CH3Cl on the (111) surface of iridium was studied in r2SCAN+rVV10//rev-vdW-DF2 (remark: the same calculation in rev-vdW-DF2 missed its lab check), where its adsorption energy (negative if bound) equals -0.75 eV and its formation energy (against CH4(g), HCl(g) and H2(g)) equals 0.19 eV.
Within CCSD(T)-corrected RPA+rSE//r2SCAN+rVV10, ZnEt2 adsorbed on α-cristobalite SiO2(101) with 2.4 OSiMe3 and 2.4 OH per nm² (coverage 0.61 per nm², intact) (remark: not checked against measurements; the cluster correction is less sure than usual; distant slab atoms move, so it may depend on the cell's size; one of several forms of this termination) is found to have an adsorption energy (negative if bound) of -0.79 eV.
Within ωB97M-V//r2SCAN+rVV10, N2 adsorbed on silicon (100)-(2×1) terminated with one H per dimer atom (molecular adsorption, coverage 0.85 nm⁻²) (remark: not checked against measurements) is found to have an adsorption energy (negative if bound) of -0.13 eV.
W(NtBu)2(NMe2)2 adsorbed on bare Mo(110) (molecular adsorption, coverage 0.65 nm⁻²) was studied in r2SCAN+rVV10 (remark: this method missed its lab check; partly dissociated, with a bond stretched by over 18%; at best metastable, as a reacted form is lower in r2SCAN+rVV10), where its adsorption energy (negative if bound) equals -4.71 eV.
bare m-HfO2(-111) with adsorbed SiF4 (molecular adsorption, coverage 0.76 nm⁻²) was studied in HSE06-D3//r2SCAN+rVV10 (remark: not checked against measurements; at best metastable, as a reacted form is lower in r2SCAN+rVV10), where its adsorption energy (negative if bound) equals -2.00 eV.
Within r2SCAN+rVV10, pyridine adsorbed on Ru(0001), with a full layer of H in fcc hollows (molecular adsorption, coverage 0.99 nm⁻²) (remark: not checked against measurements) is found to have an adsorption energy (negative if bound) of -0.54 eV.
SiBr4 adsorbed on hydroxylated α-Al2O3(0001), with 15.3 bridging OH per nm² (coverage 0.73 per nm², intact) was studied in RPBE-D3//r2SCAN+rVV10 (remark: not checked against measurements), where its adsorption energy (negative if bound) equals -0.58 eV.
Within HSE06-D3//r2SCAN+rVV10, SiPh(OMe)3 adsorbed on amorphous Si3N4 with 4.3 NH2 and 4.3 NH per nm² (molecular adsorption, coverage 0.43 nm⁻²) (remark: not checked against measurements; one small patch, and a learned potential made the glass; the surface is metastable, as it has a lower form) is found to have an adsorption energy (negative if bound) of -1.18 eV.
Within r2SCAN+rVV10, Pt(MeCp)Me3 adsorbed on hydroxylated monoclinic ZrO2(-111), with 4.5 bridging OH per nm² (coverage 0.75 per nm², intact) (remark: not checked against measurements) is found to have an adsorption energy (negative if bound) of -0.93 eV.